KRhSe2 (P-3m1), (10-10) surface, 13.2 Å film; DFT (r2SCAN); electron affinity (EA) 3.3 eV
Hf2Ti2SnS10 (C2/m), sheet, 2 layers; r2SCAN+rVV10+SOC; electron affinity (EA) 5.7 eV
CdBaOS, slab cut parallel to the (112̄0) plane, thickness ≈ 8 Å, indices referred to the ordered cell, Ca substituted for the outermost Ba; hybrid DFT (HSE06); electron affinity (EA) 2.8 eV
trigonal CsScCdCl₆ (cesium scandium cadmium chloride) (P312), (112̄0)-oriented surface, film 10.0 angstroms in thickness; MS-PBEl; electron affinity (EA) 3.6 eV